According to harmonic transition-state theory on optB88-vdW//rev-vdW-DF2, HCOOH* dissociation to CHOH* + O* on F/Mo(110) with 10.7 F atoms/nm² (1.12 nm² surface supercell) (remark: the same calculation in rev-vdW-DF2 missed its lab check on clean surfaces' barriers; the layer has a lower arrangement that the search missed; the layer rearranges into a higher form than its reference, and a lower one may exist; the barrier may be far too high, as the top wasn't joined to the reactant; any barrier to entering the layer is left out; no saddle, as the path falls straight to the products) has a decadic logarithm of the reactive sticking coefficient at 300 °C in the absence of blocking by the layer of 0.0.

According to harmonic transition-state theory on r2SCAN+rVV10//rev-vdW-DF2, the reaction Ru(PhEt)(chd)* → Ru(cyclo[C(CHCH3)CHCHCHCHCH])(chd)* + H* on Ru(0001) precovered with 3.8 NH per nm² (1.59 nm² cell, PhEt: ethylbenzene, chd: 1,3-cyclohexadiene) (remark: the same calculation in rev-vdW-DF2 missed its lab check on clean surfaces' barriers; any barrier to entering the layer is left out; may be too fast, as any rise to the separated fragments isn't counted) has a decadic logarithm of the reactive sticking coefficient at 300 °C in the absence of blocking by the layer of 0.0.

According to harmonic transition-state theory on rev-vdW-DF2, CH<sub>3</sub>CH<sub>2</sub>OH* dissociation to CH<sub>3</sub>CH<sub>2</sub>O* + H* on Cl/Rh(111) with 6.0 Cl atoms/nm² (1.01 nm² surface supercell) (remark: this method missed its lab check on clean surfaces' barriers; any barrier to entering the layer is left out) has a decadic logarithm of the reactive sticking coefficient at 300 °C in the absence of blocking by the layer of -4.5.